Simulation summary

Calculations on the reaction O-H* + HfCp2Me2 → O-Hf(C5H5)2Me* + CH4 (HfCp2Me2 = bis(cyclopentadienyl)dimethylhafnium) on a-SiO2 with a surface OH coverage of 4.1 per nm² (1.45 nm² supercell) with r2SCAN+rVV10 (remark: not checked against measurements; one patch of a glass that a learned potential made; the slab has a lower form) yield a reaction energy (from the separated reactants to the adsorbed products) of -2.67 eV, a reaction energy (from the separated reactants to the separated products) of -2.51 eV and a desorption energy of the gaseous product of 0.16 eV.
With RPBE//rev-vdW-DF2, we obtain for the reaction WCl6* + SiI3* → WCl5* + SiClI3* on Si-terminated tetragonal WSi2(112) (remark: this method puts whole depositions too far uphill; an adsorbate has partly split) a reaction energy (each species adsorbed separately) of 0.33 eV.
Calculations on the ligand transfer O* + SF4 → O-SF3* + F*, which hands F to a top Ga atom (originally bonded to 3 O) on bare β-Ga2O3(010) (1.37 nm² cell) with HSE06-D3(BJ)//r2SCAN+rVV10 (remark: not checked against measurements; the surface is metastable, as it has a lower form) yield a reaction energy (from the separated reactants to the product) of -2.18 eV.
Calculations on the reaction Si-O + HF → Si-F + H-O of one molecule with one Si-O bond in organosilicate glass (SiCOH) with CH3/Si = 1/3 (Si30C10O55H30 model) (at a typical Si–O–Si linkage of 132°, breaking bond 1.61 Å, target Si bonded to 4 O, leaving O to 2 Si) with PBE0-D3(BJ) on r2SCAN+rVV10 geometries (remark: the same calculation in r2SCAN+rVV10 missed its lab check on reaction energies; the glass is a bond-switching model) yield a reaction energy (from the free gas and the empty glass, negative if favourable) of 0.33 eV.
With HSE06-D3(BJ)//r2SCAN+rVV10, we obtain for the reaction O-H* + HfCp2Me2 → O-Hf(C5H5)2Me* + CH4 (HfCp2Me2 = bis(cyclopentadienyl)dimethylhafnium) at a full inhibitor layer of acetylacetone (enol) (bound by Hacac + OH* → C5H7O2* + H2O; 3.3 per nm²) on a-HfO2 with a surface OH coverage of 6.7 per nm² (1.19 nm² supercell) (remark: not checked against measurements; a spectator ligand has slipped on or left its metal; a surface atom is drawn up, over an unknown barrier; one patch of a glass that a learned potential made) a reaction energy (from the separated reactants to the adsorbed products) of 0.16 eV.
With optB88-vdW//rev-vdW-DF2, we obtain for WCl2* dissociation to WCl* + Cl* at the (110) surface of tungsten (remark: this method puts whole depositions too far uphill) a reaction energy (each species adsorbed separately) of 0.09 eV.
With rev-vdW-DF2//r2SCAN+rVV10, we obtain for the reaction Zn (adatom) + Al (top layer) → Zn (top layer) + Al (adatom) (an adatom's exchange into the top layer) on clean (11-20) surface of AlN (1.07 nm² surface cell) (remark: not checked against measurements) a reaction energy of 2.39 eV and a reaction energy (to the product, at the best site found) of 1.90 eV.
Calculations on the surface reaction SiHI2(ads) → SiI2(ads) + H(ads) on C49-TiSi2(021) with Si termination (lattice parameters a < c < b) with rev-vdW-DF2 (remark: not checked against measurements; the surface itself rearranges; an adsorbate has partly split) yield a reaction energy (each species adsorbed separately) of -0.12 eV.
With rev-vdW-DF2, we obtain for the reaction Ir(CH2CHCHCH2)(Cp)* → Ir(cyclo[CCHCHCHCH])(CH2CHCHCH2)* + H* on Ir(111) (remark: this method puts whole depositions too far uphill) a reaction energy (each species adsorbed separately) of -3.13 eV.
With rev-vdW-DF2//r2SCAN+rVV10, we obtain for the reaction [C4H10O3P]H* + Hf(NMe2)4 → [C4H10O3P]Hf(NMe2)3* + HNMe2 (Hf(NMe2)4 = tetrakis(dimethylamido)hafnium) at a full inhibitor layer of butylphosphonic acid (bound by BuPO3H2 + OH* → PC4H10O3* + H2O; 3.4 per nm²) on a-TiO2 with a surface OH coverage of 4.1 per nm² (1.46 nm² supercell) (remark: not checked against measurements; one patch of a glass that a learned potential made; the separated products may be too high) a reaction energy (from the separated reactants to the separated products) of -1.46 eV.
Calculations on the reaction H2O* + I* → HI* + OH* on Mo(111) with rev-vdW-DF2 (remark: not checked against measurements) yield a reaction energy (each species adsorbed separately) of 1.36 eV.
Calculations on the reaction Ru(tmm)(CO)3 → C7H5O3Ru* + H* (by C-H scission; Ru(tmm)(CO)3 = tricarbonyl(trimethylenemethane)ruthenium) at a full inhibitor layer of acetylacetone (enol) (bound by Hacac → C5H7O2* + ½ H2; 2.5 per nm²), less one molecule per cell, on Ru (0001), bare (1.57 nm² supercell) with optB88-vdW//r2SCAN+rVV10 (remark: not checked against measurements) yield a reaction energy (from the separated reactants to the adsorbed products) of -2.28 eV.
Calculations on the reaction SiMe3(NMe2) → C5H14NSi* + H* (by C-H scission; SiMe3(NMe2) = (dimethylamino)trimethylsilane) on Cu (111), bare (0.88 nm² supercell) with RPBE//r2SCAN+rVV10 (remark: not checked against measurements) yield a reaction energy (from the separated reactants to the adsorbed products) of 1.22 eV.
Calculations on the reaction [C4H9O3P]H* + MoO2Cl2 → [C4H9O3P]MoOCl2(OH)* at a full inhibitor layer of butylphosphonic acid (bound by BuPO3H2 → PC4H10O3* + ½ H2; 5.6 per nm²) on TiN(100) (clean surface) (1.78 nm² supercell) with r2SCAN+rVV10 (remark: not checked against measurements) yield a reaction energy (from the separated reactants to the adsorbed products) of 1.73 eV.
With RPBE//rev-vdW-DF2, we obtain for the surface dissociation step CH3C(CH2)CH2* + * → CH3C(CH)CH2* + H* on Al/Ir-terminated IrAl(110) (remark: not checked against measurements) a reaction energy (each species adsorbed separately) of 0.05 eV.
With rev-vdW-DF2//r2SCAN+rVV10, we obtain for the reaction O-H* + HfCp2Cl2 → O-Hf(C5H5)2Cl* + HCl (HfCp2Cl2 = dichlorobis(cyclopentadienyl)hafnium) on β-Si3N4(0001) with 6.0 OH and 6.0 NH per nm² (1.50 nm² cell) (remark: not checked against measurements; the slab has a lower form) a reaction energy (from the separated reactants to the adsorbed products) of -0.16 eV, a reaction energy (from the separated reactants to the separated products) of 0.18 eV, a reaction energy (from the separated reactants to the separated products, with the surface annealed) of -0.19 eV and a desorption energy of the gaseous product of 0.35 eV.
With r2SCAN+rVV10//rev-vdW-DF2, we obtain for the transfer of one nitrogen atom from adsorbed CH3N to the Mo/N-terminated β-Mo2N(001) surface to leave adsorbed CH3 (remark: not checked against measurements) a reaction energy (each species adsorbed separately) of -0.44 eV.
Calculations on the reaction O-H* + O-GaMe2* → (O)2GaMe* + CH4 (later ligand exchange; following O-H* + GaMe3 → O-GaMe2* + CH4; the grafted Ga is bonded to two O of the surface) on OH-terminated amorphous InGaZnO4 (6.9 OH/nm²) (1.16 nm² surface cell) with ωB97M-V//r2SCAN+rVV10 (remark: not checked against measurements; one patch of a glass that a learned potential made; other bonds change too) yield a reaction energy (to the separated products) of 0.70 eV, a reaction energy (to the adsorbed products, before desorption) of 0.51 eV and a desorption energy of the gaseous product of 0.19 eV.
With rev-vdW-DF2 on r2SCAN+rVV10 geometries, we obtain for the reaction Si-C + HBr → Si-Br + H-C of one molecule with one Si-C bond in non-crystalline SiBCN with 8 atom % H (represented by Si28B24N54C8H10) (for one representative 1.96 Å Si–C bond, attacked Si coordinated by 3 N and 1 C, leaving C by 1 B and 3 Si, at 80°, 108° and 134° to the breaking bond) (remark: the same calculation in r2SCAN+rVV10 missed its lab check on reaction energies; the glass is a bond-switching model; other bonds change too; this glass's gap and easiest reactions may be those of defects; the molecule splits at another bond first) a reaction energy (from the free gas and the empty glass, negative if favourable) of -1.65 eV.
Calculations on the reaction H* + H* → H2(g) (recombinative desorption) at the two atoms of one dimer (Si-H and Si-H) on otherwise clean Si(001)-2×1, with one Sb atom just under the site (2.36 nm² cell) with rev-vdW-DF2//r2SCAN+rVV10 (remark: not checked against measurements) yield a reaction energy (to the separated products) of 1.85 eV, a reaction energy (to the adsorbed products, before desorption) of 1.78 eV and a desorption energy of the gaseous product of 0.07 eV.
With optB88-vdW//rev-vdW-DF2, we obtain for cleavage of fluorine from surface-bound AlH3F, with AlH3 and F both staying adsorbed, on Al3Ti(110) terminated by aluminum (remark: this method puts whole depositions too far uphill) a reaction energy (each species adsorbed separately) of 0.25 eV.
With r2SCAN+rVV10//rev-vdW-DF2, we obtain for Ir(CH2CHCH)(CO)3(ads) → Ir(CO)3(ads) + CH2CHCH(ads) on IrSi(011) with Si termination, axes b < a < c (remark: this method puts whole depositions too far uphill) a reaction energy (each species adsorbed separately) of -1.56 eV.
With r2SCAN+rVV10//rev-vdW-DF2, we obtain for the reaction CHCHCHCCH* → CHCHCCH* + CH* on Si-terminated hexagonal MoSi2(10-11) (remark: not checked against measurements) a reaction energy (each species adsorbed separately) of -0.39 eV.
Calculations on cleavage of bromine from surface-bound Al(C2H5)3Br, with Al(C2H5)3 and Br both staying adsorbed, on Al3Ta(110) terminated by aluminum with r2SCAN+rVV10//rev-vdW-DF2 (remark: this method puts whole depositions too far uphill) yield a reaction energy (each species adsorbed separately) of -0.50 eV.
With r2SCAN+rVV10, we obtain for the reaction SiHSiH3(g) + H* → SiH2(SiH3)* (insertion in a surface bond) at a surface Ge atom next to Ge on hydrogen-terminated Si(001)-2×1 surface (2.36 nm² surface cell) (remark: not checked against measurements; a structure isn't fully relaxed) a reaction energy (from the separated reactants to the product) of -3.13 eV.
Calculations on the reaction Si-O + H2O → Si-OH + H-O of one molecule with one Si-O bond in amorphous HfSiO4 (at one 1.65 Å bond picked for a low transition state, with the attacked Si bonded to 4 O, and the leaving O to 1 Si and 2 Hf at angles of 102° and 127° to the bond) with r2SCAN on r2SCAN+rVV10 geometries (remark: the same calculation in r2SCAN+rVV10 missed its lab check on reaction energies; a learned potential made the glass; other bonds change too; the search is unsure in glasses with a metal; the attacked bond doesn't fully break) yield a reaction energy (from the free gas and the empty glass, negative if favourable) of -0.52 eV.
Calculations on the surface dissociation step SiHCH2CHCH2* + * → SiCH2CHCH2* + H* on Co/Si-terminated CoSi(100) with r2SCAN+rVV10//rev-vdW-DF2 (remark: not checked against measurements; the slab's lower magnetic state isn't used) yield a reaction energy (each species adsorbed separately) of 0.31 eV.
Calculations on the reaction Be (adatom) + Al (top layer) → Be (top layer) + Al (adatom) (an adatom's exchange into the top layer) on clean AlN(11-20) (1.07 nm² cell) with ωB97M-V//r2SCAN+rVV10 (remark: not checked against measurements) yield a reaction energy of -0.62 eV.
Calculations on the reaction C2H4* → CH2CH* + H* on Co/Si-terminated CoSi2(110) with rev-vdW-DF2 (remark: not checked against measurements) yield a reaction energy (each species adsorbed separately) of 0.28 eV.
With rev-vdW-DF2//r2SCAN+rVV10, we obtain for the reaction H* + H* → H2(g) (recombinative desorption) at the two atoms of one dimer (Si-H and Si-H) on otherwise clean Si(001)-(2×1) with one subsurface Sn atom directly below the reaction site (2.36 nm² surface cell) (remark: not checked against measurements) a reaction energy (to the separated products) of 1.78 eV, a reaction energy (to the adsorbed products, before desorption) of 1.72 eV and a desorption energy of the gaseous product of 0.06 eV.
Calculations on the reaction Si3H8* + Br* → SiH3SiH2SiH2* + HBr* on Si-terminated Mo3Si(110) with r2SCAN+rVV10//rev-vdW-DF2 (remark: not checked against measurements; an adsorbate has partly split) yield a reaction energy (each species adsorbed separately) of 0.88 eV.
With r2SCAN+rVV10, we obtain for the reaction [C2H5O]* + HfCl4 → Cl* + [C2H5O]HfCl3 at a full inhibitor layer of ethanol (bound by EtOH + OH* → C2H5O* + H2O; 5.6 per nm²), less one molecule per cell, on Cu2O(100) with 5.6 bridging OH per nm² (a model of copper's native oxide) (1.43 nm² cell) (remark: not checked against measurements; other bonds change too) a reaction energy (from the separated reactants to the separated products) of -0.46 eV.